Simulation summary

At the r²SCAN level, a defect pair of a Sr-for-Zr substitution and a F-for-O substitution (Sr_Zr–F_O) in monoclinic ZrO2 (remark: the host may rearrange around F_O–Sr_Zr(+1); the host may rearrange around Sr_Zr(0)) shows a pair binding energy (isolated defects minus complex) for F_O[+1] + Sr_Zr[0] → (F_O–Sr_Zr)[+1] of 0.41 eV.
According to HSE06, a defect pair of interstitial O and substitutional C (O_i–C_Ge) in Ge has a pair binding energy (isolated defects minus complex) for Fermi energy at the valence band edge of 0.51 eV, a pair binding energy (isolated defects minus complex) for Fermi energy at mid-gap of 0.51 eV, a pair binding energy (isolated defects minus complex) for Fermi energy at the conduction band edge of 0.51 eV and a pair binding energy (isolated defects minus complex) for neutral pair from neutral constituents of 0.51 eV.
At the r²SCAN level, a defect pair of an Al-site vacancy and a Si-for-Al substitution (V_Al–Si_Al) in alpha-Al2O3 (R-3c, No. 167) (remark: Si_Al–v_Al can rearrange into a lower defect; v_Al can rearrange into a lower defect) shows a pair binding energy (isolated defects minus complex) for Si_Al[+1] + V_Al[0] → (Si_Al–V_Al)[+1] of 0.63 eV, a pair binding energy (isolated defects minus complex) for Si_Al[+1] + V_Al[-1] → (Si_Al–V_Al)[0] of 1.05 eV, a pair binding energy (isolated defects minus complex) for Si_Al[+1] + V_Al[-2] → (Si_Al–V_Al)[-1] of 1.35 eV and a pair binding energy (isolated defects minus complex) for Si_Al[+1] + V_Al[-3] → (Si_Al–V_Al)[-2] of 1.64 eV.
According to HSE06, a defect pair of interstitial H and substitutional N (H_i–N_C) in C (Fd-3m, No. 227) has a pair binding energy (isolated defects minus complex) for Fermi energy at the valence band edge of -0.22 eV, a pair binding energy (isolated defects minus complex) for Fermi energy at mid-gap of 3.16 eV, a pair binding energy (isolated defects minus complex) for Fermi energy at the conduction band edge of 1.85 eV and a pair binding energy (isolated defects minus complex) for neutral pair from neutral constituents of 3.94 eV.
According to HSE06, a defect pair of a Si-for-Ge substitution and a N-for-O substitution (Si_Ge–N_O) in α-quartz GeO2 (remark: the host may rearrange around N_O–Si_Ge(+2); the host may rearrange around N_O(+2)) has a pair binding energy (isolated defects minus complex) for Fermi level at the host's own trapped hole's level of -0.18 eV.
According to PBE0, a defect pair of a Zn-for-In substitution and a Ga-for-In substitution (Zn_In–Ga_In) in c-In2O3 has a pair binding energy (isolated defects minus complex) for Ga_In[0] + Zn_In[0] → (Ga_In–Zn_In)[0] of 0.21 eV and a pair binding energy (isolated defects minus complex) for Ga_In[0] + Zn_In[-1] → (Ga_In–Zn_In)[-1] of 0.00 eV.
According to r²SCAN, a defect pair of a S-for-N substitution and a Ge-for-Ga substitution (S_N–Ge_Ga) in GaN has a pair binding energy (isolated defects minus complex) for Ge_Ga[+1] + S_N[+1] → (Ge_Ga–S_N)[+2] of -0.74 eV.
According to HSE06, a defect pair of interstitial N and interstitial N (N_i–N_i) in monoclinic HfO2 (remark: N_i can rearrange into a lower defect) has a pair binding energy (isolated defects minus complex) for N_i[+2] + N_i[+2] → (N_i–N_i)[+4] of 0.01 eV, a pair binding energy (isolated defects minus complex) for N_i[+1] + N_i[+1] → (N_i–N_i)[+2] of 1.96 eV, a pair binding energy (isolated defects minus complex) for N_i[0] + N_i[0] → (N_i–N_i)[0] of 3.18 eV, a pair binding energy (isolated defects minus complex) for N_i[-1] + N_i[0] → (N_i–N_i)[-1] of 2.42 eV and a pair binding energy (isolated defects minus complex) for N_i[-1] + N_i[-1] → (N_i–N_i)[-2] of 1.59 eV.
At the HSE06 level, a defect pair of a Ta-for-W substitution and a Cl-for-S substitution (Ta_W–Cl_S) in 2H-WS2 (P63/mmc, No. 194) shows a pair binding energy (isolated defects minus complex) for Cl_S[+1] + Ta_W[-1] → (Cl_S–Ta_W)[0] of 0.77 eV.
According to r²SCAN, a vacancy of Cd next to a vacancy of Te in zinc-blende CdTe (F-43m) has a pair binding energy (isolated defects minus complex) for V_Cd[0] + V_Te[+2] → (V_Cd–V_Te)[+2] of 0.73 eV and a pair binding energy (isolated defects minus complex) for V_Cd[-2] + V_Te[+2] → (V_Cd–V_Te)[0] of 1.59 eV.
At the PBE0 level, F on O's site next to a vacancy of Si in α-quartz SiO2 (P3221) (remark: the host may rearrange around v_Si(-2)) shows a pair binding energy (isolated defects minus complex) for F_O[+1] + V_Si[-2] → (F_O–V_Si)[-1] of 5.26 eV.
According to r²SCAN, a defect pair of a B-site vacancy and a Mg-for-B substitution (V_B–Mg_B) in h-BN (P63/mmc, No. 194) (remark: Mg_B–v_B(0) can rearrange into a lower defect; Mg_B–v_B(0) has rearranged away from the named sites; Mg_B–v_B can rearrange into a lower defect; v_B can rearrange into a lower defect) has a pair binding energy (isolated defects minus complex) for Mg_B[0] + V_B[0] → (Mg_B–V_B)[0] of 4.11 eV.